DFT-HSE06 predicts that C4H12Cl2CoN20 (P4nc) has a calculated E_g of 4.61 eV.
DFT-r2SCAN predicts that LaRu4Sb12 (Im-3) has a total DOS at the Fermi energy calculated with SOC of 0.51 per eV per atom.
DFT-r2SCAN predicts that Na3(H2SO4)(HSO4)3 (P1) has an energy above the convex hull of 1 meV per atom, a cohesive energy of the solid of 4.09 eV atom⁻¹ and a D_calc of 2.39 g/cm^3.
r2SCAN+rVV10 gives LaIrSb (I41md) a formation energy per atom of -0.95 eV atom⁻¹.
DFT-r2SCAN gives NbMnNi2 (P4/mmm) a relative change in magnetic moment per unit volumetric strain, (dM/M)/(dV/V) of 1.55 and a bulk modulus (K) of 175 GPa.
DFT-r2SCAN gives YCrOSe2 (C2/m) a calculated E_g of 0.00 eV.
DFT-r2SCAN gives C2PdTi3 (P63/mmc) a mean imaginary part of the interband dielectric function from 800 to 2500 nm of 30.
r2SCAN+rVV10 predicts that InMg2NaSe4 (I-42m) has a formation energy per atom of -1.19 eV atom⁻¹.
r2SCAN+rVV10 gives Cs2FeTe2 (Ibam) a magnitude of the Fe spin magnetic moment with spin-orbit coupling of 3.39 μB.
DFT-r2SCAN gives the 193Ir Mössbauer parameters of BaIn2IrMg (P4/mmm) a δ(Ir) relative to metallic Ir of -0.10 mm/s.
r2SCAN+rVV10 shifted to the HSE06 gap predicts that CH3ClN4O4 (P21/c) has a n(589 nm) at 17° from c of 1.55, a refractive index for 589 nm light polarised at an angle of 31° to the a-axis of 1.70 and a RI at 589 nm (along b) of 1.71.
r2SCAN+rVV10 gives ScTe4Zr2 (C2/m) a σ_abs/V for a small spherical nanoparticle in water at λ = 400–700 nm of 12 μm²/μm³ and a σ_abs/V for a small spherical nanoparticle in water at λ = 700–1350 nm of 8.3 μm²/μm³.